## tetragonal AlNbO4 in P-4m2, tetragonal, pressure: 4 GPa
mBJ results
remark: doubtful
hole effective mass mh* harmonically averaged over directions: 1.198 m_0

## SrMgNb2O6 in P4/mmm
RPBE results
remark: doubtful: it includes the strain energy of another functional's geometry
enthalpy of formation: -2.3 eV per atom

## ZnTa2O6 in P42/mnm
PET-OMat-S (machine-learned potential) results
shear modulus (VRH average): 80.29 GPa
isotropic Young's modulus in the Voigt–Reuss–Hill (VRH) scheme: 210.0 GPa
elastic stiffness coefficient c11: 240.3 GPa
elastic stiffness coefficient c12: 144.6 GPa
elastic stiffness coefficient c13: 135.9 GPa
elastic stiffness coefficient c33: 344.0 GPa

## cubic ordered SrZr0.5Ti0.5O3 in Fm-3m, cubic
PBE results
theoretical smallest direct gap: 2.394 eV

## hexagonal W3Co3GeSi2 in P-62m, hexagonal
SevenNet-0 (machine-learned potential) results
softest optical mode frequency at q = 0 (negative if unstable): 47.08 cm^-1

## Li2CoCrF7 in C2/m
PBE+U results
highest spin moment of any atom: 2.940 μB

## orthorhombic Li7Pb2 in Cmmm, orthorhombic, under uniaxial strain of +1.5% in the [100] direction
vdW-DF-C09 results
D(E) averaged from about 0.4 eV below to about 0.4 eV above EF: 0.204 states/eV per atom

## pyrite-type PdSe2, under biaxial strain of -1.5% in the (111) plane
PBEsol results
D(E) averaged from about 0.4 eV below to about 0.4 eV above EF: 0.559 states/eV per atom

## monoclinic ordered In0.25Al0.75P0.25As0.75 in Pm, monoclinic, under uniaxial strain of -0.8% in the [001] direction
PBEsol results
longest Al–X distance (X = first-shell neighbor): 2.480 angstrom
strain averaged over the two transverse directions: 0.217 %

## orthorhombic YLiTi2O6 in Pmn21, orthorhombic
PBEsol results
theoretical electronic band gap: 2.9 eV

## cubic Mo6RuNi in Pm-3, cubic, under uniaxial strain of -3% in the [001] direction
PBEsol results
average volume per atom: 14 Å³ per atom

## ZnSiSb2 in R3m
PBE results
elastic stiffness coefficient c13: 24.60 GPa
elastic stiffness coefficient c33: 82.70 GPa
elastic stiffness coefficient c44: 21.33 GPa
Poisson's ratio (Voigt–Reuss–Hill average): 0.329
longitudinal wave speed cL in a polycrystal: 3.840 km s⁻¹
isotropic aggregate VS: 1.937 km s⁻¹

## monoclinic ordered Hf0.25Ti0.75O2 in Pm, monoclinic, under biaxial strain of +2% in the (001) plane
SCAN results
hole effective mass mh* harmonically averaged over directions: 2.215 m_0

## rock-salt AgCl, under uniaxial strain of -1.5% in the [001] direction
r2SCAN+D4 results
strain energy: 0.723 meV/atom
uniaxial stress (tension positive): -0.750 GPa

## Cs in Im-3m
rSCAN results
D(E) averaged from about 0.2 eV below to about 0.2 eV above EF: 1.228 states/eV per atom
Fermi velocity averaged over the Fermi surface: 5.812 10⁵ m/s

## hexagonal GdPt5 in P6/mmm, hexagonal
PBEsol results
magnetic moment per atom: 1.2 μB per atom